First-principles data

formula	space group	system	method	remark	result
HfZrTiGeO8	I-4	+1.5% [001] uniaxial strain	PBEsol	-	cell volume per atom 11 A^3/atom
In2AlGaO6	R3	-	HSE06@PBE	-	computed band-gap energy 3.8 eV
Ta2NbGe3Si3	C2	-	PBE	-	computed band-gap energy 0.0 eV
SrMoO2S	P4/mmm	-	PBE	doubtful: it includes the strain energy of another functional's geometry	formation energy -1.8 eV/atom